Task: estimate the PBEsol result for SrCaAu2Ga2 in P-3m1 (remark: without LO-TO splitting).
Answer: top zone-centre optical mode 208 cm-1

Q: What does PET-MAD-S 1.6+D3(BJ) (machine-learned potential) give for Si3H12GaN in R3m?
A: The stiffness matrix element C11 is 10.70 GPa, the stiffness matrix element C12 is 7.40 GPa, the stiffness matrix element C13 is 2.74 GPa, the stiffness matrix element C33 is 17.28 GPa and the stiffness matrix element C44 is 2.28 GPa.

Q: What does DD-RSH-CAM give for As2 Ca1 Ga2 O7 in R32, rhombohedral?
A: The theoretical minimum direct band gap is 7.219 eV.

Task: estimate the LDA result for Mg2CoAl3 in P63/mmc (remark: doubtful: it includes the strain energy of another functional's geometry).
Answer: formation energy -0.21 eV per atom

Q: What does HSE06 give for Ti2Pd2Au2InAl in P-4m2?
A: The average volume per atom is 16.4 Å³/atom.

Q: What does WC give for Sr3P2 (strontium phosphide) in P-3m1, trigonal (remark: doubtful: it includes the strain energy of another functional's geometry)?
A: The formation energy is -1.07 eV per atom.
Measurements on Sr3P2 (phase not stated) find a formation enthalpy of -152 kcal/mol (298 K).

Q: What does LDA (VWN) give for Li2 Lu1 S4 Y1 in I-4m2, tetragonal?
A: The me* is 0.36 mₑ.

Q: What does PBEsol give for Mn7 Pd1 in Fm-3m, cubic?
A: The formation energy is 0.10 eV per atom.

Q: What does vdW-DF-C09 give for Al1 Ga4 In1 P4 Sb2 in P1, triclinic?
A: The mixing energy relative to InGa2P2Sb and AlGa2P2Sb in the Cm structure is 1.925 meV atom⁻¹.

Q: What does PBEsol give for Pb1 Se2 Te2 Zn3 in Cm, monoclinic?
A: The average volume per atom is 24.1 Å³/atom.

Task: estimate the PET-OMat-S (machine-learned potential) result for Pb7 Sn1 Te8 in P4/mmm, tetragonal.
Answer: formation energy -0.40 eV per atom

Q: What does v2-sregTM give for CdPtNiZn in I-4m2?
A: The density of states N(E) averaged over approximately EF ± 0.2 eV is 0.342 states/eV per atom and the mean carrier speed at the Fermi energy is 7.751 10⁵ m/s.

Task: estimate the r2SCAN result for Ge1 In1 Pt6 in P4/mmm, tetragonal.
Answer: density of states N(E) averaged over approximately EF ± 0.2 eV 0.507 states/eV per atom

Task: estimate the HSE06 result for Mg1 Pb4 S5 in R-3m, rhombohedral (at 2 gigapascals).
Answer: theoretical minimum direct band gap 0.959 eV

Q: What does PBEsol+DMFT give for Al2 Co3 Cu1 in P4mm, tetragonal ((001) in-plane biaxial strain of +3%)?
A: The maximum long-time d-shell magnetic moment in the paramagnetic phase is 0.674 μ_B, the highest instantaneous on-site magnetic moment of the d electrons is 1.510 μ_B and the quasiparticle mass renormalization is 2.150.

Q: What does PBEsol give for Be1 S2 Te1 Zn2 in Imm2, orthorhombic?
A: The theoretical band gap is 1.35 eV.

Task: estimate the r2SCAN result for MgCN2 (magnesium cyanamide) in R-3m, rhombohedral.
Answer: minimum optical phonon frequency ω_min at the Γ point (imaginary modes negative) 260.7 cm-1, relative permittivity εr (electronic contribution, averaged over directions) 3.208, static refractive index n(0) averaged over directions 1.791 and birefringence Δn (ne − no) 0.505

Task: estimate the rMS-RPBEl result for C1 Hf3 N3 Zr1 in Pm-3m, cubic (under biaxial strain of +1.6% in the (110) plane, other dimensions fixed).
Answer: density of states N(E) averaged over approximately EF ± 0.2 eV 0.281 states/eV per atom

Task: estimate the HSE06 result for Ga1 O6 Y3 in Cmc2_1, orthorhombic (at 4 gigapascals) (remark: without LO-TO splitting).
Answer: top zone-centre optical mode 698 cm-1

Q: What does PET-OMAD-S (machine-learned potential) give for ordered Hf0.75Ti0.25S2 in C2/m, monoclinic?
A: The average volume per atom is 20.6 Å³/atom.

Task: estimate the PBEsol result for C1 Mg1 Ni2 Ru1 in P4/mmm, tetragonal.
Answer: bulk modulus B 211 GPa

Q: What does PBEsol give for Al1 In1 Ra1 Te4 in I222, orthorhombic (+2.4% [100] uniaxial strain)?
A: The strain energy is 2.912 meV atom⁻¹ and the uniaxial tensile stress (negative in compression) is 1.073 GPa.

Task: estimate the LDA result for Ca8CoPt in Fm-3m.
Answer: average volume per atom 31.8 Å³/atom

Task: estimate the r2SCAN result for Ge2 Ni2 Pd1 Ti1 in P4mm, tetragonal.
Answer: formation energy -0.45 eV per atom

Q: What does HSE06 give for B2 NiAl in Pm-3m (+2% uniaxial strain along [110], other dimensions held)?
A: The density of states N(E) averaged over approximately EF ± 0.2 eV is 0.304 states/eV per atom, the mean carrier speed at the Fermi energy is 9.563 10⁵ m/s, the strain energy is 4.274 meV atom⁻¹ and the uniaxial tensile stress (negative in compression) is 5.703 GPa.

Q: What does PBEsol give for Ti2RuSi2 in Immm (-0.8% biaxial strain in the (001) plane)?
A: The density of states N(E) averaged over approximately EF ± 0.2 eV is 0.628 states/eV per atom, the strain energy is 2.661 meV atom⁻¹ and the average in-plane normal stress (+ tensile, − compressive) is -3.826 GPa.

Task: estimate the r2SCAN result for BaSrMgTe3 in Cmcm.
Answer: formation energy -1.70 eV per atom

Task: estimate the rSCAN result for Al1 As2 Ga5 Sb4 in P3m1, trigonal (remark: doubtful: it includes the strain energy of another functional's geometry).
Answer: formation energy -0.28 eV per atom

Q: What does PET-OMat-S+D3(BJ) (machine-learned potential) give for As2 B1 In2 Sb1 in Imm2, orthorhombic?
A: The minimum optical phonon frequency ω_min at the Γ point (imaginary modes negative) is 48.63 cm-1, the average κL at 300 K is 12.86 W/(m·K) and the mean κ_lat of the monoisotopic crystal at T = 300 K is 12.93 W/(m·K).

Task: estimate the PBEsol result for Mo1 N3 Ta1 W1 in R3, rhombohedral.
Answer: ab-plane ρ × λ 7.701 10⁻¹⁶ Ω m², ρλ along the c-axis 6.522 10⁻¹⁶ Ω m², Poisson's ratio from the Hill-averaged bulk and shear moduli 0.274, aggregate compressional wave velocity VP 6.904 km s⁻¹, isotropic aggregate VS 3.853 km s⁻¹ and elastic Debye temperature θD 589.0 K

Q: What does SCAN+rVV10 give for TiTaWGa in F-43m (on the lattice of TiTaWAl) (remark: doubtful)?
A: The mean carrier speed at the Fermi energy is 1.948 10⁵ m/s.

Task: estimate the HSEsol result for In1 Ni3 in Pm-3m, cubic (remark: doubtful).
Answer: average volume per atom 12.5 Å³/atom